Computed values

## Al-Co-Ga compound AlCo2Ga in Fm-3m
SOGGA results
mean density of states in a window of roughly ±0.2 eV centred on EF: 0.576 states/eV per atom
average Fermi velocity: 2.807 10⁵ m/s

## LaAu4Sb (lanthanum gold antimonide) in F-43m
GGA-PBEsol results
remark: doubtful: the average over energy may be far from the value at the Fermi level itself, and can even change the other way
mean density of states in a window of roughly ±0.2 eV centred on EF: 0.293 states/eV per atom